First-principles data

[LAK on r2SCAN geometries] amorphous phase of InGaZnO4 (3 K/ps quench), O atom (bonded to 2 In and 1 Ga; 1.84 Å from the defect) at an O vacancy holding two H (charge +2; as one H on metal and a hydroxyl; the missing O was bonded to 3 Ga; nearest metals Ga at 1.6 Å, Ga at 2.1 Å, Ga at 2.7 Å, Ga at 2.9 Å and In at 3.4 Å) (remark: such values missed their lab check; a learned potential made the glass; includes a lasting rearrangement of the glass): ¹⁷O QCC (C_Q) = -4.93 MHz
[scalar-relativistic r2SCAN] neutral Al atom interacting with a neutral Tl atom in vacuum, putative electronic ground state: highest occupied molecular orbital energy at a separation of 2 Å = -4.71 eV, highest occupied molecular orbital energy at a separation of 2.2 Å = -4.48 eV, highest occupied molecular orbital energy at a separation of 2.4 Å = -4.26 eV